First-principles data

ωB97M-V//ωB97X-D3(BJ) predicts that gaseous MoCp2 (name: bis(cyclopentadienyl)molybdenum) has an IP_vert of 5.93 eV and an adiabatic ionization energy (AIE) of 5.86 eV. B2GP-PLYP-D3(BJ)//ωB97X-D3(BJ) predicts that gaseous MoCl2(NH2) (name: amidodichloromolybdenum) (remark: not checked against measurements) has an IP_vert of 8.48 eV, an adiabatic ionization energy (AIE) of 8.20 eV, a vertical electron affinity EA_v of 1.04 eV, an EA_adiab of 1.45 eV and an anion vertical detachment energy of 2.68 eV.